Calculated properties

| crystal | case | theory | remark | result |
|---|---|---|---|---|
| α-cristobalite SiO2(101) slab bearing 4.9 single silanols (≡Si-OH) per square nanometer of surface | band of the bend of OH bonded to Si (the highest in wavenumber of 3 such; one mode per cell) at the reacting site before the step Zr-O-H* + HfCl4 → Zr-O-HfCl3* + HCl (earlier: ZrCl4 binds at O-H and loses Cl as HCl, then H2O replaces the grafted group's Cl with OH, releasing HCl (three times)), simulation cell of 1.6 nm² | r2SCAN+rVV10 | not checked against measurements | infrared intensity I⊥ (per cell, field perpendicular to the surface plane) 38 km/mol |
| hydroxylated wurtzite ZnO(0001), with 5.6 bridging OH per nm² | band of the O-H stretch of OH bonded to Zn (one mode per cell) at the reacting site after the step O-H* + HfCl4 → O-HfCl3* + HCl, 1.1 nm² cell | r2SCAN+rVV10 | not checked against measurements; the slab has an unscreened polarization field; the product may have lower forms | infrared intensity I⊥ (per cell, field perpendicular to the surface plane) 2.9 km/mol |
| β-Si3N4(0001) with OH and NH coverages of 6.0 and 6.0 nm⁻² | band of the rock of CH3 bonded to Si (the highest in wavenumber of 3 such; 3 modes per cell) at the reacting site after the step O-H* + SiMe3(NMe2) → O-SiMe3* + HNMe2, simulation cell of 1.5 nm² | rev-vdW-DF2 | not checked against measurements; the product may have lower forms | infrared intensity I⊥ (per cell, field perpendicular to the surface plane) 60 km/mol |
| clean Ru(0001) surface | band of the antisymmetric deformation of CH3 bonded to N (the lower in wavenumber of 2 such; 2 modes per cell) at the reacting site after the step Ti(NMe2)4 → Ti(NMe2)3* + NMe2*, simulation cell of 1.0 nm² | rev-vdW-DF2 | not checked against measurements; the product may have lower forms | infrared intensity I⊥ (per cell, field perpendicular to the surface plane) 0.5 km/mol |
| bare silicon (001) surface with a 2×1 reconstruction | band of the symmetric Si-Cl stretch of Cl bonded to Si (one mode per cell) at the reacting site after the step SiCl2(g) → SiCl2* (at neighbouring atoms of two dimers in one row (bare Ge and bare Ge)), simulation cell of 2.4 nm² | DFT (PBEsol) | not checked against measurements; the product may have lower forms; rough, from few k-points | IR intensity per cell summed over both in-plane directions 260 km/mol |
| clean Mo(110) surface | band of the umbrella of CH3 bonded to Mo and Si (mixed with the antisymmetric deformation of CH3 bonded to Mo and Si; 3 modes per cell) at the reacting site after the step SiMe3(NMe2) → SiMe3* + NMe2*, simulation cell of 1.1 nm² | DFT (PBEsol) | not checked against measurements; the product may have lower forms | infrared intensity I⊥ (per cell, field perpendicular to the surface plane) 3.2 km/mol |
| GaN(10-10) with 1 ML NH2 atop surface Ga and 1 ML H atop surface N (one per site) | band of the Ga-N stretch of NH2 bonded to Ga (2 modes per cell) at the reacting site after the step N-H* + HfCl4 → N-HfCl3* + HCl, simulation cell of 1.0 nm² | DFT (PBEsol) | not checked against measurements; the product may have lower forms | infrared intensity I⊥ (per cell, field perpendicular to the surface plane) 14 km/mol |
| hydroxylated α-Al2O3(0001) (15.3 bridging OH/nm²) | band of the bend of OH bonded to two Al and Ru (the 2nd highest in wavenumber of 3 such; one mode per cell) at the reacting site after the step O-H* + Ru(EtCp)2 → O-Ru(EtCp)* + EtCpH, simulation cell of 1.4 nm² | rev-vdW-DF2 | not checked against measurements; the product may have lower forms | infrared intensity I⊥ (per cell, field perpendicular to the surface plane) 7.8 km/mol |